DFT results

| compound | space group | system | theory | calculated band gap [eV] |
|---|---|---|---|---|
| Al₃ScN₄ | Pm, No. 6 | +2% equibiaxial strain in (100) | GGA-PBEsol | 3.3 |
| AlRuW | P3₁12, No. 151 | at the lattice parameters of WCuAl | HISS+SOC | 0.0 |
| Ag2BiAsO6 | C2 | +2.4% uniaxial strain along [100] | r²SCAN | 0.0 |
| CaSr₃Cl₄Br₄ | Cm, No. 8 | - | BLYP | 5.0 |
| Ag₄NiRh | Pmmm, No. 47 | at the lattice parameters of RhPdAg₄ | HSE | 0.0 |
| In₂Hf | P4/mmm, No. 123 | - | HSE03 | 0.0 |
| SrMg2P2O8 | R-3 | - | AM05 | 5.6 |
| W₂BiAuO₈ | P1̄, No. 2 | - | HSE | 3.0 |